formula & case & functional & remark & transition level above valence band of Ge (0/-1) [eV] \\
\hline
germanium dangling bond backed by three germanium atoms near the interface between nitrided GeO$_{2}$ and (001) germanium & 0.9 Å into the Ge from interface 2 & r2SCAN & one site in one model; one charge is only metastable; the same calculation in HSE06 failed its lab check on Si and SiC & -0.14 \\